* amorphous In-Ga-Zn oxide (In:Ga:Zn = 10:1:1), O atom (bonded to 2 In and 1 Ga; 1.75 Å from the defect) at interstitial H (charge +1; as a hydroxyl; nearest metals Ga at 2.4 Å, In at 2.6 Å, In at 2.9 Å, In at 3.1 Å and In at 3.3 Å): r2SCAN meta-GGA (remark: not checked against measurements; a learned potential made the glass; includes a lasting rearrangement of the glass; without the cell's charged background, about 0.2 eV higher per unit of positive charge; with the core hole its sign may differ) initial-state O 1s binding-energy shift (relative to its element's mean in the defect-free film) -0.12 eV, initial-state O 1s binding-energy shift (relative to the same atom without the defect) 0.10 eV
* β-Si3N4(0001) surface with 6.0 NH2 and 6.0 NH groups per nm², O atom (in C2F3O2, which has no bond to the surface; bonded to C; accepting an H bond from N; one of 2 alike) of reacted CF3COOH (split into C2F3O2 (with no bond to the surface) and H (on N)), coverage 0.67 per nm²: HSE06 ΔSCF on r²SCAN+rVV10 geometries (remark: its lab check passed, but had no case like this; other products may be lower) core-level O 1s binding energy (from the vacuum level of the adsorbate-free surface, calibrated to one measured line) 535.14 eV
* Co at the Σ7 (21-30)[0001] STGB of Ru (hcp), substituting for Ru, 3.28 solute atoms per nm²: r²SCAN + Landauer transport (remark: this method missed its lab check on pure metals' clean boundaries; what a magnetic solute adds depends strongly on the functional; the functionals differ on the solute's moment; may not be converged) specific resistance added to the clean boundary's 0.039 fΩ m², specific resistance 0.614 fΩ m², mean electron reflection probability 47.4 %, Landauer conductance per area 0.7708 ×10¹⁵ S/m²
* amorphous Si44N62H26 (a model of SiN:H at 20 at.% H concentration), reaction Si-H + H2 → Si-H + H2 of one molecule with one Si-H bond, lowest found in a search over such bonds: rev-vdW-DF2 on r²SCAN+rVV10 geometries (remark: the same calculation in r2SCAN+rVV10 missed its lab check on reaction energies; the glass is a bond-switching model; an exchange, so it measures only a rearrangement of the glass) reaction energy (from the free gas and the empty glass, with the by-product removed to the gas, negative if favourable) 0.00 eV
* the product complex of the gas-phase protolysis Ru(C2H5)Cp(CO)2 + CH3OH → Ru(C2H5)(CH3O)(CO)2 + CpH, singlet: ωB97X-D3(BJ) H-C distance (bond that the reaction forms) 1.10 Å, H-C Mayer bond order (bond that the reaction forms) 0.90
* first transition state in the aqueous cleavage of the Si-Si bond of SiH(GeH3)2-SiH3 (a cluster model of SiGe) by water, 3 further explicit waters, in pure water, direct path with no adduct; at this point: Si-O forms, Si-Si breaks and H transfer: B3LYP-D4/C-PCM Si-Si distance (bond to the leaving group) 3.073 Å, magnitude of the imaginary frequency 118 cm-1, Si-O distance (forming bond) 1.714 Å, angle between the forming bond and the bond to the leaving group 80 degrees
* H_O (one H on an O site) in amorphous In-Ga-Zn oxide with In:Ga:Zn = 1:4:1, mean over 6 sites with 1 In + 2 Ga around the site: HSE06 hybrid DFT (remark: a learned potential made the glass; not checked against measurements; the RPA puts such levels lower in energy; some of its traps are shallow in r2SCAN, and may ionise in a larger cell) transition level below conduction band (+1/-1) -0.59 eV, transition level below conduction band (+1/-1, after any downhill hop at each charge) -0.65 eV
* khatyrkite (CuAl2), Zr(Cu): DFT (PBEsol) (remark: not checked against measurements) relaxation volume 18.8 Å³, slope of the formation energy with tensile biaxial strain in the (001) plane -11 meV/%, slope of the formation energy with tensile strain under uniaxial stress along [100] -4 meV/%
* amorphous AlOF, reaction Al(acac)2* + F* → Al vacancy + AlF(acac)2(g) at a top Al atom (originally bonded to 4 F and 2 O), in a rebuilt form of the surface, 1.39 nm² cell: RPBE//r²SCAN+rVV10 (remark: not checked against measurements; a state may be metastable; one site of one small amorphous model) desorption energy of the etch product 0.82 eV
* O at the Σ9 (114)[1-10] symmetric tilt grain boundary in bcc Mo, interstitial, 4.75 solute atoms per nm²: LAK + Landauer transport (remark: the same calculation in r2SCAN missed its lab check on pure metals' clean boundaries) specific resistance added to the clean boundary's 0.191 fΩ m², specific resistance 1.15 fΩ m², mean electron reflection probability 57.6 %, Landauer conductance per area 0.5024 ×10¹⁵ S/m²
* gas-phase dissociation Rh(C5Me5)(CO)2 → Rh(CO)2 + C5Me5: PBE0-D3(BJ)//ωB97X-D3(BJ) (remark: not checked against measurements) bond dissociation energy at 0 K 3.59 eV
* anatase TiO2 (I41/amd, No. 141), Ni(Ti): DD-RSH-CAM (remark: this charge state isn't settled) distance from the Ni atom to its nearest neighbour, O (charge -1) 1.97 Å, displacement of the Ni atom from the lattice site (charge -1) 0.01 Å, distance from the Ni atom to its nearest neighbour, O (charge -2) 2.03 Å, displacement of the Ni atom from the lattice site (charge -2) 0.00 Å, distance from the Ni atom to its nearest neighbour, O (charge -4) 2.02 Å, displacement of the Ni atom from the lattice site (charge -4) 0.00 Å
* bare TiN(100) slab, MoOCl4 adsorbed on a full inhibitor layer of ethanol (bound by EtOH → C2H5O* + ½ H2; 6.7 per nm²), less one molecule per cell,, 1.78 nm² cell, gas at 10 Pa: transition-state theory on rev-vdW-DF2//r²SCAN+rVV10 (remark: not checked against measurements; with estimated vibrations) log10 of the equilibrium fractional coverage by the intact molecule, ignoring reactions (400 °C) -0.4
* a-ZrO2, one Ar atom, at one cell's lowest site, centred 2.31 Å from the nearest atom of the undisturbed glass, closest contact Ar to O 2.50 Å: PBE0-D3(BJ) on r²SCAN+rVV10 geometries (remark: not checked against measurements; a learned potential made the glass; bonds of the glass change) solution energy (from the free gas, negative if bound) 1.28 eV
* CoSi2 (Fm-3m), Co vacancy: RPBE + defect scattering theory (remark: not checked against measurements) residual resistivity in the dilute limit 11.5 μΩ cm per at.%
* La2TeI2 (R-3m), r2SCAN structure: HSE06 hybrid DFT (remark: without dispersion, so weakly bound layers or chains may lie too far apart) ballistic conductance per area (across the (0001) plane) 0.0129 ×10¹⁵ S/m², ballistic conductance per area (across the (10-10) plane) 0.252 ×10¹⁵ S/m², ballistic conductance per area (across the (11-20) plane) 0.249 ×10¹⁵ S/m², ballistic conductance per area (across the (10-11) plane) 0.250 ×10¹⁵ S/m²
* tetragonal V5Si3, r2SCAN structure: LAK ballistic conductance per area (across the (001) plane) 0.275 ×10¹⁵ S/m², ballistic conductance per area (across the (100) plane) 0.255 ×10¹⁵ S/m², ballistic conductance per area (across the (110) plane) 0.267 ×10¹⁵ S/m², ballistic conductance per area (across the (101) plane) 0.281 ×10¹⁵ S/m², ballistic conductance per area (across the (111) plane) 0.283 ×10¹⁵ S/m²
* gaseous AlCl2(OtBu)⁺, doublet, cation of: (tert-butoxo)dichloroaluminium: ωB97X-D3(BJ) zero-point energy 3.468 eV
* the gas-phase dissociation LaCl3(NH3)⁺ → LaCl3⁺ + NH3: ωB97M-V//ωB97X-D3(BJ) (remark: not checked against measurements) dissociation energy at 0 K 1.59 eV
* copper (111) surface with a quarter of its top-layer atoms replaced by antimony: DFT (PBEsol) (remark: the added element's arrangement is assumed) work function 4.4 eV
* surface-bound CHNH2 on (210)-oriented TiSi (silicon termination, axial lengths b < c < a): optB88-vdW//rev-vdW-DF2 (remark: the same calculation in rev-vdW-DF2 missed its lab check) formation energy (against CH4(g), NH3(g) and H2(g)) 0.60 eV
* Si-O bond breaking by HF(aq) in SiO2 modeled as a Si(OSiH3)F2-OSiH3 cluster, 2 further explicit waters, etchant at 1 mol/L, associative path: DLPNO-CCSD(T)/CBS//B3LYP-D4 plus ωB97M-V/SMD solvation (remark: this method missed its lab check; rough, as its top isn't a saddle) Gibbs energy barrier at 25 °C (largest rise from the reactants or any minimum reached first) 54.9 kJ/mol, log10 of the Eyring rate per bond in s⁻¹ (25 °C, 1 mol/L of etchant) 3.2
* isolated neutral Cd–Re atom pair, lowest electronic state found, relative to the separate atoms: scalar-relativistic Hartree-Fock (remark: not checked against measurements; lacks spin-orbit coupling, which matters here) interaction energy (1.8 Å apart) 13.24 eV, interaction energy (2 Å apart) 6.756 eV, interaction energy (2.2 Å apart) 3.559 eV, interaction energy (2.4 Å apart) 1.971 eV, interaction energy (2.6 Å apart) 1.172 eV, interaction energy (2.8 Å apart) 0.678 eV
* Rh (Fm-3m), free-standing 0.67 nm thick (110) film, 5 atomic layers, with 9.8 N atoms/nm² adsorbed in an ordered layer on the top face, 300 K, current along [1-10]: r2SCAN meta-GGA (remark: not checked against measurements; magnetic here, unlike the bulk, perhaps spuriously; functionals differ widely on its moments) ballistic conductance per width 11.8 G₀/nm, ballistic conductance per cross-sectional area 1.36 ×10¹⁵ S/m², ratio to the bulk's ballistic conductance per area 0.586, ratio to the bulk's conductivity (at the same constant relaxation time) 0.371, share of the ballistic conductance in the majority spin channel 52 %, ratio to the clean film's ballistic conductance (along the same crystal direction) 0.877